Computed values

When Ir3Rh(0001) surface (P63/mmc, #194) (4.4 Å thick film) is calculated with r2SCAN+rVV10 (remark: doubtful: it includes the strain energy of another functional's geometry), the surface energy is 2.69 J m⁻².

When a neutral N-site vacancy (site 5 of 6) in ordered YSc1.5Al0.5N3 (Pm, #6) (periodic cell with 24 atoms) is calculated with HSE06, the calculated largest E_g near the Fermi energy is 0.580 eV and the calculated HOMO-LUMO gap is 0.000 eV.

We ran SOGGA on Sc2CoGa(110) surface (Fm-3m, #225) (9.0 Å thick film) (remark: not the ground state) and found that its DOS near E_F (about ±0.2 eV) is 0.791 states/eV per atom and its maximum site-projected spin moment is 0.000 μ_B.

We ran HSE06 on a neutral Ni vacancy in Hf3Rh3Ni2B (P-62m) (27-atom cell, from the pure elements) (remark: doubtful: it includes the strain energy of another functional's geometry) and found that its defect formation energy is 1.67 eV.